Simulation summary

N on O's site in amorphous In-Zn oxide (In:Zn = 1:3), at an O site originally bonded to Zn at 1.95 Å, Zn at 2.00 Å, Zn at 2.03 Å, In at 2.05 Å, Fermi level at the conduction band minimum, against ½N2 and ½O2 / r²SCAN (remark: a learned potential made the glass; not checked against measurements, and a related check on crystals missed; one site in one model) / defect formation energy, q = +1 5.24 eV / defect formation energy, q = -1 4.09 eV
monoclinic zirconium(IV) oxide (space group P2_1/c, monoclinic), antimony-on-zirconium substitution, μ_i = μ_i(pure element) for every species / r2SCAN with HSE06 band edges (remark: not checked against measurements) / midgap formation energy 7.27 eV / stable charge state q at midgap E_F 1 e
a-SiO2 (4.1 Si-CH3/nm²), HfCl4 adsorbed, 1.45 nm² supercell / transition-state theory on HSE06-D3(BJ)//r2SCAN+rVV10 (remark: not checked against measurements; one patch of a glass that a learned potential made; the slab may have a lower form) / k_B T² d ln k_des/dT for molecular desorption at 250 °C 0.95 eV / log10 of the molecular desorption rate constant in s⁻¹ at 150 °C 5.5 / log10 of the molecular desorption rate constant in s⁻¹ at 250 °C 7.7 / log10 of the molecular desorption rate constant in s⁻¹ at 350 °C 9.1 / log10 of the molecular desorption rate constant in s⁻¹ at 450 °C 10.1
Ru solute atom at the Σ9 (221) symmetric tilt grain boundary about the [1-10] axis in body-centred cubic Mo, 1 solute atom per 0.89 nm² / PBEsol (remark: only its sign in r2SCAN was checked against measurements) / change in ideal work of separation per segregant atom, Rice-Wang thermodynamic model, segregant at its most favourable site on either fracture surface (negative if embrittling) 0.54 eV
Ti-O scission by HO2⁻(aq) (no O-O scission in the anion, TiO2 modeled as the cluster Ti(OH)3-OTi(OH)3), explicit solvation by 3 further H2O, 1 mol dm⁻³ etchant, mechanism in which the metal first coordinates the new ligand / ωB97M-V/C-PCM//B3LYP-D4 (remark: this method missed its lab check; the change with temperature is unreliable; the metal has fewer neighbors than in many solids, so may react far more easily than its film; the metal may hold too few waters; ωB97M-V's barriers on metals are below measured ones; forms with a further bridge, which can be much lower, were left out) / log10 of the reaction rate per bond in 1/s from the Eyring equation at 80 °C with 1 M etchant 5.3
Si(111), with one H on each top Si atom, band of the Si-H stretch of SiH bonded to three Si (one mode per cell) at the reacting site before the step Si-H* + HfCl4 → Si-HfCl3* + HCl, 1.2 nm² cell / r2SCAN+rVV10 / average length of the stretching bonds 1.495 angstrom / Cartesian interatomic force constant along the bond 15.8 eV/Å²
cubic gallium monoarsenide, iron interstitial / HSE06 (remark: a lower state may be missing; a further charge may be stable; this method missed its lab check) / q_min (lowest stable charge state) 0.00 e
SiCl4(a) → SiCl3(a) + Cl(a) on the W(110) facet / rev-vdW-DF2 (remark: not checked against measurements) / Δ_rE for separately adsorbed species -2.68 eV
beta-gallium sesquioxide, chlorine-on-oxygen substitution, defect of charge +1 on the 3-coordinated O site shared by two Ga octahedra, phonon scattering by electrons and holes omitted, orientational average / r2SCAN + T-matrix and Boltzmann transport (remark: this method missed its lab check on dopants that give free carriers; the defect's scattering is probably a little low) / critical defect density n_c for a 10% loss of lattice thermal conductivity (LTC) at room temperature 9.1e+19 cm⁻³
(3NH2 + NH3)/AlN(0001) with one adsorbate on each top-layer Al, C atom (bonded to 3 H and Al; one of 2 alike) of intact adsorbed AlMe2(OiPr), coverage = 1.00/nm2 / r2SCAN ΔSCF on r2SCAN+rVV10 geometries (remark: its lab check passed, but had no case like this; the slab has an unscreened polarization field; the slab's own field lowers the top's lines by roughly 0.55 eV against the substrate's) / C 1s BE (vs. E_vac of the adsorbate-free surface, one-point calibration to experiment) 287.23 eV
gas-phase reaction Si(CH3)3(OCH3) + Si(O)(OSiH3)3 → Si(CH2)(CH3)2(OCH3) + Si(OH)(OSiH3)3, second reactant: a molecular model of a non-bridging oxygen, which is an Si-O radical; surface modeled: silica / CCSD(T)//ωB97X-D3(BJ) (remark: not checked against measurements) / ΔH of reaction at 298 K -93.6 kJ/mol
metal-insulator-metal stack of amorphous HfO2 and amorphous SiO2 with TiN(001) electrodes (oxygen excess of 1.7 nm⁻²), O atom (bonded to 2 Si at 1.66 to 1.68 Å and 1 Ti at 2.41 Å; 2.3 Å into the amorphous SiO2 from the electrode's outer plane) in a stack / PBEsol ΔSCF on r2SCAN geometries (remark: atoms' shifts narrowly missed their lab check; one small model of the interface; the shift's zero is unsure by a few tenths of an eV; includes this model's interface dipole) / O 1s core-level shift with respect to the mean binding energy in a-HfO2 3–5.5 Å from the metal 1.65 eV / initial-state O 1s binding-energy shift, referenced to the average in the a-HfO2 at 3–5.5 Å from the metal 0.66 eV / final-state part of the O 1s CLS (vs. a-HfO2 mean, 3–5.5 Å from the metal) 0.99 eV
reconstructed hydroxylated (0001) surface of hexagonal La2O3, carrying OH groups, following adsorption of 1.7 HF per nm², reaction HF(g) → HF(surface, split or whole), 1.20 nm² surface cell / rev-vdW-DF2//r2SCAN+rVV10 (remark: not checked against measurements; a rebuilt layer, which a real surface needn't reach) / ΔE_r averaged over coverage from 0 to this value -1.80 eV / ΔE_r averaged over the coverage interval starting at 0.8 nm⁻² and ending at this coverage -1.72 eV
gaseous ReI2, name: rhenium diiodide / binary-encounter-Bethe (BEB) theory on Hartree-Fock orbitals with an ωB97M-V threshold (remark: not checked against measurements; Hartree-Fock's electronic state may differ from DFT's) / rate coefficient for ionization by electron impact (Maxwell–Boltzmann distribution, k_BT_e = 2 eV) 8.7e-16 m³/s / rate coefficient for ionization by electron impact (Maxwell–Boltzmann distribution, k_BT_e = 3 eV) 6e-15 m³/s / rate coefficient for ionization by electron impact (Maxwell–Boltzmann distribution, k_BT_e = 5 eV) 3.3e-14 m³/s / rate coefficient for ionization by electron impact (Maxwell–Boltzmann distribution, k_BT_e = 10 eV) 1.4e-13 m³/s
Hf_Co defect 3.0 Å beneath the Co/Si-terminated (100) surface of CoSi / RPBE on rescaled rev-vdW-DF2 geometries (remark: the same calculation in rev-vdW-DF2 missed its lab check on pure metals) / E_seg (vs. equivalent site 4.3 Å deep, negative when this site is preferred) -0.92 eV
the reaction Ru(chd)(CO)* → Ru(CO)* + chd* on Ru(10-15), chd: 1,3-cyclohexadiene / rev-vdW-DF2 (remark: this method missed its lab check) / transition-state energy relative to the adsorbed reactant 0.65 eV
the gas-phase dissociative ionization e⁻ + TiH2F → TiHF + H⁺ + 2 e⁻ / r2SCAN-D4//ωB97X-D3(BJ) (remark: not checked against measurements) / thermodynamic threshold (T = 0 K) 16.25 eV
amorphous Al2O3 with 7.2 F per nm², reaction Al(CO)* + CO(g) → Al(CO)2* at a top Al atom (originally bonded to 2 O and 2 F), 1.11 nm² cell / rev-vdW-DF2//r2SCAN+rVV10 (remark: not checked against measurements; a state may be metastable; one patch of a glass that a learned potential made; the surface is metastable, as it has a lower form) / ΔE_rxn for the ligand-uptake step 0.56 eV
isolated neutral Na–Ga atom pair, lowest-energy electronic solution found, vs. two non-interacting atoms / scalar-relativistic LDA (remark: not checked against measurements) / V(r = 0.15 Å) 11341.2 eV / V(r = 0.2 Å) 6516.4 eV / V(r = 0.25 Å) 4159.9 eV / V(r = 0.3 Å) 2725.1 eV / V(r = 0.35 Å) 1840.9 eV / V(r = 0.4 Å) 1284.2 eV
gaseous WFCl2⁻, quintet, anion of: dichlorofluorotungsten / ωB97X-D3(BJ) (remark: a ground state's spin is unsure) / E_ZPE 0.092 eV
lone silicon adatom on the graphene surface / r2SCAN+rVV10 / shortest adatom–C bond length at the global-minimum site 2.24 angstrom / vertical distance above the outermost atom of the clean surface, at the minimum-energy site 2.30 angstrom / net atomic charge from Bader analysis at the most stable site 0.38 e / adatom spin moment magnitude (Hirshfeld) at the preferred adsorption site 1.14 Bohr magnetons
amorphous InGaZnO4, O atom (bonded to 1 Ga and 2 Zn; 3.21 Å from the defect) at an O vacancy holding two H (charge +2; as one H on metal and a hydroxyl; the missing O was bonded to 1 In, 1 Ga and 1 Zn; nearest metals Ga at 1.8 Å, In at 2.4 Å, Zn at 2.5 Å, Zn at 3.0 Å and Ga at 3.6 Å) / LAK on r2SCAN geometries (remark: such values missed their lab check; a learned potential made the glass) / NQCC C_Q for ¹⁷O 3.96 MHz
surface step SiCl3OC(CH3)(CHC(CH3)(O))* → SiCl2OC(CH3)(CHC(CH3)(O))* + Cl* on the Ni/Si-terminated NiSi(111) surface / harmonic transition-state theory on optB88-vdW//rev-vdW-DF2 (remark: the same calculation in rev-vdW-DF2 missed its lab check on barriers; the saddle is mainly another motion than the bond's breaking) / common logarithm of the reaction probability per molecule striking the surface from the gas at 300 °C 0.0
the gas-phase dissociation BH(NMe3)⁺ → BH + NMe3⁺ / ωB97M-V//ωB97X-D3(BJ) (remark: not checked against measurements) / fragmentation energy at 0 K 3.07 eV
the bcc Mo(110) / 4 atomic planes of bcc Ta(110) / fcc Cu(111) junction, listed from the bottom up, matched at 7:7:9 surface cells, strained by up to 3.9%, each crystal's close-packed rows turned from the last one's by 0° then 6° / r²SCAN (remark: this method missed its lab check; an idealized interface) / work of adhesion (between the lower Mo and the Ta) 5.94 J/m² / W_ad (Ta/upper Cu) 3.64 J/m^2
CaCdGe (space group P-62m, hexagonal), r²SCAN geometry / PBEsol / areal ballistic conductance for transport normal to the (0001) plane 0.0760 ×10¹⁵ S/m² / areal ballistic conductance for transport normal to the (10-10) plane 0.0656 ×10¹⁵ S/m² / areal ballistic conductance for transport normal to the (11-20) plane 0.0657 ×10¹⁵ S/m² / areal ballistic conductance for transport normal to the (10-11) plane 0.0757 ×10¹⁵ S/m²
the transition state in the aqueous cleavage of the As-O bond of As(OH)2-OAs(OH)2 (a cluster model of the native oxide of a III-V compound of As) by HCl, 3 further explicit waters, etchant at 1 mol/L, its parts already together, direct path with no adduct; at this point: As-Cl forms, As-O breaks and H transfer / ωB97M-V/SMD//B3LYP-D4 / As(central)–O(leaving) Wiberg index 0.46 / IAO partial charge of the central As 1.28 e / leaving O atom charge (IAO) -0.82 e / WBI of the forming As–Cl bond 0.40
β-ZrF4(100), ligand transfer F* + AlCl(CH3)2 → CH3* + AlFCl(CH3), which hands CH3 to a top Zr atom (originally bonded to 6 F; already with 2 CH3 in place of as many F), 1.54 nm² cell / ωB97M-V//r2SCAN+rVV10 (remark: not checked against measurements) / energy of adsorption before the reaction step (negative if bound) -1.62 eV / reaction energy from the separated reactants to the adsorbed products, before desorption 0.66 eV / ΔE (separated reactants → separated products, most stable surface structure found) 1.11 eV
W_6/ML-MoS2 (ML = monolayer) / r2SCAN+rVV10 (remark: this method missed its lab check; reactions weren't searched for, so a lower one may exist) / energy of the surface-bond-breaking configuration relative to the lowest-energy intact configuration -2.25 eV
m-HfO2(001) with 7.6 bridging OH nm⁻², after Cl substitution of 3.8 OH nm⁻², 1.05 nm² surface cell / r2SCAN+rVV10 / vacuum potential energy step change from the unmodified surface, relative to the deep-slab potential 0.85 eV
Co(iPr-amd)2 adsorbed on Si-terminated CoSi2(111) precovered with 5.4 Cl per nm², 1.49 nm² cell, iPr-amd: N,N'-diisopropylacetamidinate / RPBE//rev-vdW-DF2 (remark: the same calculation in rev-vdW-DF2 missed its lab check on clean surfaces; includes a transfer of charge that depends on the cell, and is probably overstated; may be bound too weakly, as this method favours another spin; it binds differently on the clean surface) / change in adsorption energy relative to the clean surface (positive = weaker binding) -1.35 eV
In-Ga-Zn oxide (amorphous, 2:1:2 metal atomic ratio), Ga atom (with a share of the trapped electrons; neighbours O at 1.86, 1.91 and 1.91 Å; nearest metal Ga at 2.57 Å; 1.65 Å from the defect) at an O vacancy (charge 0; the missing O was bonded to 2 Ga and 1 Zn; nearest metals Ga at 1.4 Å, Ga at 1.7 Å, Zn at 2.0 Å, Zn at 3.0 Å and In at 3.2 Å) / HSE06 on r2SCAN geometries (remark: such values missed their lab check; a learned potential made the glass) / ⁷¹Ga NMR quadrupolar coupling parameter C_Q 14.1 MHz / quadrupolar asymmetry 0.62